* Mg₂ZnO₃ (space group P3̄m1, #164): hybrid DFT (HSE06) computed least direct gap 5.08 eV
* UReO6 (space group Pnma): DFT (r2SCAN) computed least direct gap 1.07 eV
* TlLuS₂ (space group R3̄m, #166): hybrid DFT (HSE06) computed least direct gap 3.25 eV
* SnP₂S₆ (space group R3, #146): hybrid DFT (HSE06) computed least direct gap 2.22 eV